* CuPN2 [I-42d]: r²SCAN density 5.32 g/cm3, decomposition energy ΔEd (compound minus competing phases) 16 meV per atom, cohesive energy of the solid 4.48 eV atom⁻¹
* ferric niobate [I4_1md]: r²SCAN density 5.31 g/cm3, decomposition energy ΔEd (compound minus competing phases) 32 meV per atom, cohesive energy of the solid 6.10 eV atom⁻¹